am-InGaZnO4, O atom (bonded to 3 In and 1 Zn; 3.52 Å from the defect) at interstitial H (charge -1; as a hydroxyl; nearest metals Zn at 2.6 Å, Zn at 2.7 Å, In at 2.7 Å, Ga at 3.1 Å and Ga at 3.3 Å) by r²SCAN (remark: not checked against measurements; a learned potential made the glass; metals trap two of the electrons, and in HSE06 such forms are almost never as stable as charge +1; includes a lasting rearrangement of the glass; without the cell's charged background, about 0.2 eV higher per unit of positive charge; with the core hole its sign may differ) -> initial-state O 1s binding-energy shift (relative to its element's mean in the defect-free film) 0.31 eV, initial-state O 1s binding-energy shift (relative to the same atom without the defect) 0.05 eV